{"formula": "TS for the homogeneous vapor-phase exchange of ligands that converts MoO₂Br₂ and Al(CH₃)₃ into MoO₂(CH₃)Br and Al(CH₃)₂Br", "case": "singlet PES", "xc": "ωB97X-D3(BJ)", "Al-Br distance (forming bond) [Å]": 4.41, "Al-Br Mayer bond order (forming bond)": 0.00}
{"formula": "gas-phase reaction OCHNCO → NHCO + CO", "xc": "optB88-vdW//PBE0-D3(BJ)", "remark": "the same calculation in ωB97M-V missed its lab check on main-group barriers", "activation enthalpy at 298 K (one step) [kJ/mol]": 208.5}
{"formula": "a-InGaZnO₄ cooled at a rate of 270 × 10¹² K/s", "case": "O atom (bonded to 3 In and 1 Ga; 3.66 Å from the defect) at interstitial H (charge -1; as H on metal; nearest metals Ga at 1.6 Å, Ga at 2.3 Å, In at 2.5 Å, Ga at 3.0 Å and Ga at 3.2 Å)", "xc": "r2SCAN", "remark": "not checked against measurements; a learned potential made the glass; usually not the lowest form at this charge; without the cell's charged background, about 0.2 eV higher per unit of positive charge; with the core hole its sign may differ", "initial-state O 1s binding-energy shift (relative to its element's mean in the defect-free film) [eV]": 0.90, "initial-state O 1s binding-energy shift (relative to the same atom without the defect) [eV]": -0.10}
{"formula": "a free-standing (110) film of 3 cation layers cut from rutile (P42/mnm) TiO2", "case": "bare", "xc": "HSE06 on r²SCAN+rVV10 geometries", "remark": "not checked against measurements; the k-mesh can miss a band edge", "electron affinity (from the bulk band edge, mean of both faces) [eV]": 5.04}
{"formula": "NH2 adsorbed on 4H-SiC(0001), with one OH on each top Si atom", "case": "coverage 1.02 per nm², intact", "xc": "r²SCAN+rVV10", "remark": "an idealized termination", "net Bader charge on the adsorbate [e]": 0.03, "vacuum level shift on adsorption [eV]": -0.35, "magnitude of the adsorbate's Hirshfeld spin moment [μB]": 0.93}
{"formula": "NiRhAs", "sg": "P4/nmm, No. 129", "case": "crystal structure from r2SCAN", "xc": "r²SCAN with spin–orbit coupling + Boltzmann transport with a constant mean free path", "remark": "the same calculation in r2SCAN missed its lab check", "ordinary weak-field Hall coefficient at 295 K (negative if electron-like) (field along a) [×10⁻¹⁰ m³/C]": -4.26, "ordinary weak-field Hall coefficient at 295 K (negative if electron-like) (field along c) [×10⁻¹⁰ m³/C]": 0.767, "ordinary weak-field Hall coefficient at 295 K (negative if electron-like) (averaged over directions) [×10⁻¹⁰ m³/C]": -2.59}
{"formula": "MgO", "sg": "Fm-3m", "case": "vacancy of Mg next to a vacancy of Mg, in its lowest form at each charge", "xc": "DD-r²SCAN", "remark": "the supercell may bias an open shell's anisotropy; not checked against measurements", "slope of the formation energy with tensile biaxial strain in the (001) plane (charge -2, Fermi level at the valence band top, minimum over orientations) [meV/%]": -115, "slope of the formation energy with tensile biaxial strain in the (001) plane (charge -2, Fermi level at the valence band top, maximum over orientations) [meV/%]": -94, "slope of the formation energy with tensile strain under uniaxial stress along [110] (charge -2, Fermi level at the valence band top, minimum over orientations) [meV/%]": -85, "slope of the formation energy with tensile strain under uniaxial stress along [110] (charge -2, Fermi level at the valence band top, maximum over orientations) [meV/%]": -3}
{"formula": "platinum (110) surface, bare before adsorption, with 1.1 × 10¹⁴ Cl atoms/cm² adsorbed", "case": "reaction HCl(g) → Cl(surface) + 1/2 H2(g), in-plane supercell area: 0.87 nm2", "xc": "RPBE//r²SCAN+rVV10", "remark": "r2SCAN+rVV10 missed its lab check; its electronic state is in doubt; r2SCAN+rVV10's magnetism here may be an artefact", "mean reaction energy (from zero up to this coverage) [eV]": -0.69}
{"formula": "amorphous In-Ga-Zn oxide (In:Ga:Zn = 3:2:1)", "case": "In atom (bonded to 5 O; 3.53 Å from the defect) at an O vacancy (charge +2; the missing O was bonded to 2 In, 1 Ga and 1 Zn; nearest metals Zn at 2.5 Å, In at 2.8 Å, Ga at 2.8 Å, In at 3.3 Å and In at 3.5 Å)", "xc": "r2SCAN", "remark": "not checked against measurements; a learned potential made the glass; includes a lasting rearrangement of the glass; without the cell's charged background, about 0.2 eV higher per unit of positive charge; with the core hole its sign may differ", "initial-state In 1s binding-energy shift (relative to its element's mean in the defect-free film) [eV]": -0.09, "initial-state In 1s binding-energy shift (relative to the same atom without the defect) [eV]": -0.19}
{"formula": "the reaction Rh(cyclo[C(CHCH3)CHCHCHCH])(chd)* → Rh(chd)* + cyclo[C(CHCH3)CHCHCHCH]* on Rh(111)", "case": "chd: 1,3-cyclohexadiene", "xc": "harmonic transition-state theory on rev-vdW-DF2", "remark": "this method missed its lab check on barriers; the barrier may be far too high, as the path may not begin at the reactant's lowest pose; the saddle is mainly another motion than the bond's breaking", "log10 of the forward rate constant in s⁻¹ (200 °C)": 6.5, "log10 of the forward rate constant in s⁻¹ (300 °C)": 7.6, "log10 of the forward rate constant in s⁻¹ (400 °C)": 8.4, "log10 of the backward rate constant in s⁻¹ (300 °C, per site at unit coverages)": 3.2}
{"formula": "SnS-type GeSe monolayer", "case": "at -1% biaxial strain, in a form with the polar displacement turned along the zigzag axis, on the polar form's lattice", "xc": "LDA", "remark": "not checked against measurements", "energy relative to the polar form [meV per 4-atom cell]": 14.21}
{"formula": "amorphous Al2O3 with 7.2 OH per nm²", "case": "reaction O-H* + AlMe2(OiPr) → O-AlMe2* + iPrOH (AlMe2(OiPr) = isopropoxodimethylaluminium) at a full inhibitor layer of bis(dimethylamino)dimethylsilane (bound by SiMe2(NMe2)2 + H* → SiC4H12N* + C2H7N; 1.8 per nm²), less one molecule per cell,, 1.11 nm² cell, gas at 10 Pa", "xc": "transition-state theory on optB88-vdW//r²SCAN+rVV10", "remark": "not checked against measurements; one patch of a glass that a learned potential made; the slab has a lower form; with estimated vibrations", "log10 of the net rate per site in s⁻¹, ignoring competing reactions (150 °C)": 2.3, "log10 of the net rate per site in s⁻¹, ignoring competing reactions (250 °C)": 4.3, "log10 of the net rate per site in s⁻¹, ignoring competing reactions (350 °C)": 4.3}
{"formula": "the aqueous cleavage of the Ge-Si bond of GeH2(SiH3)-SiH3 (a cluster model of SiGe) by OH⁻", "case": "3 further explicit waters, etchant at 1 mol/L, direct path with no adduct", "xc": "ωB97M-V/SMD//B3LYP-D4", "remark": "this method missed its lab check; ωB97M-V's barriers for Ge and SiGe are far above those from measured etch rates", "gas-phase electronic part of the Gibbs energy barrier at 25 °C [kJ/mol]": 11.6, "continuum solvation part of the Gibbs energy barrier at 25 °C [kJ/mol]": 61.9, "zero-point part of the Gibbs energy barrier at 25 °C [kJ/mol]": -3.7, "thermal enthalpy part of the Gibbs energy barrier at 25 °C [kJ/mol]": -0.6, "entropic (-TΔS) part of the Gibbs energy barrier at 25 °C [kJ/mol]": 51.7}
{"formula": "amorphous In-Ga-Zn-O (In:Ga:Zn = 1:3:2)", "case": "O atom (bonded to 2 Ga and 1 Zn at 1.83 to 1.96 Å) (the lower in coupling of 2 such), pristine, quenched model 7", "xc": "HSE06 on r²SCAN geometries", "remark": "such values missed their lab check; a learned potential made the glass", "quadrupole coupling C_Q of ¹⁷O [MHz]": 4.65}
{"formula": "antipolar orthorhombic (Pbca) HfO2 with Al on 6.25% of the cation sites and compensating vacancies on 1.56% of the O sites", "case": "clamped to the polar phase's (001) plane at +2% biaxial strain, in its own lowest orientation, one quasi-random Hf30Al2O63 cell", "xc": "PBEsol", "remark": "not checked against measurements", "energy relative to the polar Pca21 film [meV per formula unit]": 1.4}
{"formula": "cuprite (Cu₂O)", "case": "nitrogen interstitial", "xc": "r2SCAN", "remark": "this charge state isn't settled", "Bader charge of the N atom (defect charge +1) [e]": -0.95, "Bader charge of the N atom (defect charge 0) [e]": -1.07, "Bader charge of the N atom (defect charge -1) [e]": -1.12, "Bader charge of the N atom (defect charge -2) [e]": -1.20}
{"formula": "L12 Al₃Sc Σ5 (210)[001] STGB containing W substituted for Sc", "case": "0.89 solutes per nm² of boundary", "xc": "PBEsol", "remark": "not checked against measurements", "segregation energy from the same sort of site in bulk Al3Sc (negative if bound) (most stable site) [eV]": -0.40}
{"formula": "SiO₂(101) (α-cristobalite, single SiOH: 4.9 nm⁻²)", "case": "adsorbed product of the step O-Si(SiCl3)Cl2* + H2O → O-Si(SiCl3)Cl(OH)* + HCl (earlier: Si2Cl6 binds at O-H and loses Cl as HCl; SiCl3 = trichlorosilyl), adsorbed at a surface density of 0.61 × 10¹⁴ per cm²", "xc": "r²SCAN on r²SCAN+rVV10 geometries", "remark": "the product may have lower forms", "shift of the vacuum level by the adsorbate (relative to the adsorbate-free surface) [eV]": -0.05}
{"formula": "MoO₂Cl₂ on pristine cubic (bixbyite) In₂O₃(111)", "case": "coverage 0.56 per nm², reacted: split into MoO2Cl (on In and O) and Cl (on In), 1 Mo-Cl bond opened", "xc": "HSE06-D3//r²SCAN+rVV10", "remark": "not checked against measurements; other products may be lower", "reactive adsorption energy from the gas (negative if exothermic) [eV]": -3.81}
{"formula": "second intermediate in the aqueous cleavage of the Ge-O bond of GeCl(OH)2-OGeH3 (a cluster model of GeO2) by acid hydrolysis with H3O⁺", "case": "3 further explicit waters, etchant at 1 mol/L, associative path; at this point: adduct", "xc": "B3LYP-D4/C-PCM", "Ge-O distance (bond to the leaving group) [Å]": 1.963}
{"formula": "tetragonal P42/nmc ZrO₂ supercell with substitutional Si clustered on adjacent positions making up 12.5% of the cation sublattice", "case": "σ = 0, Zr₂₈Si₄O₆₄ supercell", "xc": "HSE06", "remark": "not checked against measurements; the tetragonal cell is distorted, and is tetragonal only on average", "computed band gap (counting any defect levels) [eV]": 5.4}
{"formula": "BPSG oxide with atomic ratios B/Si = 3/14 and P/Si = 2/14 (simulation cell Si₂₈B₆P₄O₇₅)", "case": "reaction P=O + HF → P(F)-OH of one molecule with one P=O bond, average of 3 typical bonds", "xc": "r²SCAN on r²SCAN+rVV10 geometries", "remark": "barely checked against measurements; the glass is a bond-switching model; probably about 0.2 eV too low, to judge by coupled cluster on molecules", "transition-state energy (relative to the free gas and the empty glass) [eV]": 0.44, "activation barrier (from the molecule's lowest state beside the bond) [eV]": 0.92}
{"formula": "amorphous Mo₃Si (a-Mo₃Si)", "case": "structure obtained by quenching the liquid", "xc": "PBEsol", "remark": "not fully relaxed; a learned potential made the glass", "density [g/cm³]": 8.83, "volume change from the Pm-3n crystal with as many atoms (uncertain by 0.5 points or more) [%]": 4.3}
{"formula": "amorphous In-Ga-Zn oxide (In:Ga:Zn = 5:1:6)", "case": "O atom (bonded to 4 Zn; 3.30 Å from the defect) at interstitial H (charge +1; as a hydroxyl; nearest metals Zn at 2.6 Å, Ga at 2.7 Å, Zn at 2.8 Å, Zn at 2.8 Å and In at 2.9 Å)", "xc": "HSE06 on r²SCAN geometries", "remark": "such values missed their lab check; a learned potential made the glass", "quadrupole coupling C_Q of ¹⁷O [MHz]": -1.17}
{"formula": "zincblende SiGe", "case": "iron-for-silicon substitution, ordered-alloy cell, N↑ − N↓ equivalent to 4 μB with defect charge 0 and 5 μB with defect charge -1", "xc": "HSE06", "remark": "the spin is unsure; such barriers missed their lab check, and real ones can be far lower", "Marcus capture barrier (hole capture at charge -1) [eV]": 0.12}
{"formula": "H_i defect in amorphous Ga-Zn oxide, cation ratio Ga:Zn = 2:1", "case": "mean value over the sites", "xc": "HSE06 + transition-state theory with r²SCAN prefactors", "remark": "a learned potential made the glass; not checked against measurements", "log10 of the lowest-barrier hop's rate per second (charge +1, the proton moves to another O, at 100 °C)": 4.8, "log10 of the lowest-barrier hop's rate per second (charge +1, the proton moves to another O, at 250 °C)": 7.1, "log10 of the lowest-barrier hop's rate per second (charge +1, the proton moves to another O, at 400 °C)": 8.4}
{"formula": "HfZrO₄", "sg": "Pc, No. 7", "case": "oxygen divacancy, polar orthorhombic, plane-by-plane Hf/Zr (001) stacking, charge q = +2, at the O position with 2 bonds to Hf (d = 2.04–2.13 Å) and 1 to Zr (d = 2.17 Å) and that with 2 bonds to Hf (d = 2.12–2.24 Å) and 2 to Zr (d = 2.15–2.26 Å)", "xc": "r2SCAN", "remark": "such values missed their lab check", "initial-state O 1s binding-energy shift from the perfect crystal (one atom 1.7 Å from the defect's centre) [eV]": 0.84, "initial-state O 1s binding-energy shift from the perfect crystal (one atom 1.8 Å from the defect's centre) [eV]": 0.56, "initial-state O 1s binding-energy shift from the perfect crystal (one atom 2.7 Å from the defect's centre) [eV]": 0.30, "initial-state O 1s binding-energy shift from the perfect crystal (one atom 2.9 Å from the defect's centre) [eV]": 0.63, "initial-state O 1s binding-energy shift from the perfect crystal (one atom 3.1 Å from the defect's centre) [eV]": 0.67, "initial-state O 1s binding-energy shift from the perfect crystal (one atom 3.4 Å from the defect's centre) [eV]": 0.34}
{"formula": "thermal ALD of Ru on Ru(0001) from Ru(MeCp)2, then O2, then CH3OH", "case": "doses: 10 Pa for 2 s then 100 Pa for 10 s then 100 Pa for 10 s, with 5 s purges", "xc": "a mean-field microkinetic model on r²SCAN+rVV10//rev-vdW-DF2 (worse than guessing on published processes)", "remark": "this model missed its lab check; the model has no sink for the precursor's carbon, so any that stays limits growth; self-limited growth", "net Ru growth per cycle (300 °C) [atoms/nm²]": 1.5, "net Ru growth per cycle (400 °C) [atoms/nm²]": 0.79}
{"formula": "Si-doped Σ11 (113)[11̄0] symmetric tilt grain boundary in fcc Cu", "case": "solute at the Cu site with the most free volume, 1 atom per 0.85 nm²", "xc": "r2SCAN", "remark": "this method missed its lab check", "segregation energy from a substitutional site in bulk Cu (negative if bound) [eV]": -0.02}
{"formula": "Mg₄Rh₇P₆", "sg": "Im3̄m, No. 229", "case": "crystal structure from r2SCAN", "xc": "LAK", "mean Fermi velocity [×10⁵ m/s]": 3.79}
{"formula": "gaseous GaMe(PH3)", "case": "name: methyl(phosphine)gallium", "xc": "r²SCAN-D4//ωB97X-D3(BJ)", "remark": "not checked against measurements; a structure keeps a stray imaginary mode; more diffuse functions might bind the anion more; the ion is at best metastable", "adiabatic electron affinity [eV]": 0.25, "anion vertical detachment energy [eV]": 0.33}
{"formula": "CuAl₂", "sg": "I4/mcm, No. 140", "case": "copper on the aluminum site", "xc": "r²SCAN + dilute-defect thermodynamics", "remark": "not checked against measurements", "effective formation energy at low temperature (stoichiometric crystal) [eV]": 0.67}